{"formula": "Al2GaAsSb2", "sg": "#8", "case": "(010) surface, film thickness 6.4 Å", "xc": "hybrid DFT (HSE06)", "mean distance to the nearest neighbour [Å]": 2.520, "distance between the film's outermost nuclei [Å]": 4.830, "shortest distance between two atoms [Å]": 2.423}
{"formula": "V3Al intermetallic", "sg": "#123", "case": "(110) surface, film thickness 10.8 Å", "xc": "DFT (r2SCAN)", "mean distance to the nearest neighbour [Å]": 2.519, "distance between the film's outermost nuclei [Å]": 8.918, "shortest distance between two atoms [Å]": 2.424}
{"formula": "Au4InSi", "sg": "P-1", "case": "(100) surface, 4.5 Å film", "xc": "DFT (PBEsol)", "mean distance to the nearest neighbour [Å]": 2.477, "distance between the film's outermost nuclei [Å]": 3.110, "shortest distance between two atoms [Å]": 2.383}
{"formula": "Rb2LiCoCl6", "sg": "P-3m1", "case": "(11-20) surface, 10.3 Å film", "xc": "hybrid DFT (HSE06)", "mean distance to the nearest neighbour [Å]": 2.472, "distance between the film's outermost nuclei [Å]": 10.07, "shortest distance between two atoms [Å]": 2.236}
{"formula": "Li2ZrO3", "sg": "Cmmm", "case": "(100) surface, 10.5 Å film", "xc": "hybrid DFT (HSE06)", "mean distance to the nearest neighbour [Å]": 1.984, "distance between the film's outermost nuclei [Å]": 8.584, "shortest distance between two atoms [Å]": 1.818}
{"formula": "RuCoCuAl intermetallic", "sg": "#216", "case": "(110) surface, film thickness 8.2 Å", "xc": "DFT (PBEsol)", "mean distance to the nearest neighbour [Å]": 2.490, "distance between the film's outermost nuclei [Å]": 6.820, "shortest distance between two atoms [Å]": 2.471}
{"formula": "Ag2SnTe3", "sg": "Fdd2", "case": "(010) surface, 20.3 Å film", "xc": "DFT (PBEsol)", "mean distance to the nearest neighbour [Å]": 2.728, "distance between the film's outermost nuclei [Å]": 18.52, "shortest distance between two atoms [Å]": 2.683}
{"formula": "nickel bismuth selenide NiBiSe", "sg": "#198", "case": "(001) surface, film thickness 9.2 Å", "xc": "DFT (r2SCAN)", "mean distance to the nearest neighbour [Å]": 2.467, "distance between the film's outermost nuclei [Å]": 7.812, "shortest distance between two atoms [Å]": 2.382}
{"formula": "nickel gallium antimonide Ni8Ga2Sb", "sg": "#12", "case": "(001) surface, film thickness 5.5 Å", "xc": "DFT (r2SCAN)", "mean distance to the nearest neighbour [Å]": 2.416, "distance between the film's outermost nuclei [Å]": 4.651, "shortest distance between two atoms [Å]": 2.386}
{"formula": "Hf2Co6B", "sg": "Fm-3m", "case": "(111) surface, 8.6 Å film", "xc": "DFT (r2SCAN)", "mean distance to the nearest neighbour [Å]": 2.096, "distance between the film's outermost nuclei [Å]": 6.605, "shortest distance between two atoms [Å]": 1.938}
{"formula": "La2Y3 intermetallic", "sg": "#166", "case": "(0001) surface, film thickness 14.5 Å", "xc": "DFT (r2SCAN)", "mean distance to the nearest neighbour [Å]": 3.510, "distance between the film's outermost nuclei [Å]": 11.54, "shortest distance between two atoms [Å]": 3.469}
{"formula": "indium zirconium iodide In2ZrI6", "sg": "#148", "case": "2D sheet, 3 layers thick", "xc": "r²SCAN+rVV10", "mean distance to the nearest neighbour [Å]": 2.980, "height between the outermost atoms [Å]": 16.16, "mean spacing of the layers [Å]": 6.420}
{"formula": "TiBi2 intermetallic", "sg": "#70", "case": "(100) surface, film thickness 5.7 Å", "xc": "DFT (r2SCAN)", "mean distance to the nearest neighbour [Å]": 2.796, "distance between the film's outermost nuclei [Å]": 4.837, "shortest distance between two atoms [Å]": 2.605}
{"formula": "lanthanum cobalt antimonide LaCoSb2", "sg": "#129", "case": "(101) surface, film thickness 8.0 Å", "xc": "DFT (r2SCAN)", "mean distance to the nearest neighbour [Å]": 2.730, "distance between the film's outermost nuclei [Å]": 7.276, "shortest distance between two atoms [Å]": 2.466}
{"formula": "FeNiZn2 intermetallic", "sg": "#123", "case": "(110) surface, film thickness 5.5 Å", "xc": "DFT (r2SCAN)", "mean distance to the nearest neighbour [Å]": 2.455, "distance between the film's outermost nuclei [Å]": 3.811, "shortest distance between two atoms [Å]": 2.404}
{"formula": "Y4Sc3 intermetallic", "sg": "#139", "case": "(110) surface, film thickness 12.1 Å", "xc": "DFT (PBEsol)", "mean distance to the nearest neighbour [Å]": 3.181, "distance between the film's outermost nuclei [Å]": 9.617, "shortest distance between two atoms [Å]": 2.996}